Computed values

Compound; Space group; Method; Remark; Net magnetic moment [μB/atom]
tungsten dinitride (WN₂); P6₃/mmc; r2SCAN; -; 0.00
Ba₃Sc₂P₄; Pnna; r2SCAN; -; 0.00
BiAuO(SO₄); C2/m; r2SCAN+rVV10; -; 0.00
Hg₂SnSiAs₄; I-4; r2SCAN+rVV10; -; 0.00
SnGe₂Sb; P2₁/m; r2SCAN+rVV10; -; 0.00
BiICl₂; Cmcm; r2SCAN+rVV10; -; 0.00
Co₃Ni₃Cu; P4/nmm; r2SCAN; the magnetic order is undecided; 0.00
La3NiAlS7; P63; r2SCAN; -; 0.00
Ni₄RhIn; P3m1; r2SCAN; -; 0.47
TiHg; P4/mmm; r2SCAN; -; 0.00
Ga₃As₂P; Imm2; HSE06; -; 0.00
K₄Pt₅I₆Cl₁₂; P-1; r2SCAN; -; 0.00
TeS2; Ama2; r2SCAN+rVV10; -; 0.00
Ti₅Si₂O; Immm; r2SCAN; -; 0.00
MgVMo₃N₆; P-6c2; r2SCAN; -; 0.10
Nd₂CuAlO₆; P2₁/c; r2SCAN; 4f moments left out; 0.00
Cu9In5; P-6m2; r2SCAN; -; 0.00
HfOSe; P2₁3; r2SCAN+rVV10; -; 0.00
Ga₂SbAs₃; P3₁; r2SCAN+rVV10; -; 0.00
Ti2VTeSe4; P-1; r2SCAN+rVV10; the magnetic order is undecided; 0.37
Sr₂SbF; R-3m; r2SCAN; -; 0.00
Sr₂P; I4/mmm; r2SCAN; -; 0.00
NaBe₄N₃; Cmcm; r2SCAN; -; 0.00
As2O3; I213; r2SCAN; -; 0.00